Computed values

compound & symmetry & functional & result \\
\hline
SnMoSSe$_3$ & P3m1, #156 & DFT (PBEsol) & mean density of states in a window of roughly ±0.2 eV centred on E$_F$ 0.380 states/eV per atom \\
Ba$_2$SeH$_2$ & I4/mmm, #139 & WC & formation energy -1.11 eV per atom \\